Computed values

r²SCAN run on amorphous In-Ga-O with In:Ga = 1:5, O atom (bonded to 3 Ga; 3.29 Å from the defect) at an O vacancy (charge +2; the missing O was bonded to 3 Ga; nearest metals Ga at 1.9 Å, Ga at 2.2 Å, Ga at 2.8 Å, Ga at 3.0 Å and Ga at 3.3 Å) (remark: not checked against measurements; a learned potential made the glass; includes a lasting rearrangement of the glass; without the cell's charged background, about 0.2 eV higher per unit of positive charge; with the core hole its sign may differ) finished: initial-state O 1s binding-energy shift (relative to its element's mean in the defect-free film) = 0.16 eV, initial-state O 1s binding-energy shift (relative to the same atom without the defect) = 0.14 eV
r²SCAN run on amorphous In-Ga-O with In:Ga = 1:2, O atom (bonded to 2 Ga; 2.08 Å from the defect) at interstitial H (charge -1; as a hydroxyl; nearest metals Ga at 2.5 Å, In at 2.7 Å, Ga at 3.1 Å, In at 3.2 Å and Ga at 3.2 Å) (remark: not checked against measurements; a learned potential made the glass; the structure isn't a minimum in HSE06; metals trap two of the electrons, and in HSE06 such forms are almost never as stable as charge +1; includes a lasting rearrangement of the glass; without the cell's charged background, about 0.2 eV higher per unit of positive charge; with the core hole its sign may differ) finished: initial-state O 1s binding-energy shift (relative to its element's mean in the defect-free film) = -0.64 eV, initial-state O 1s binding-energy shift (relative to the same atom without the defect) = 0.33 eV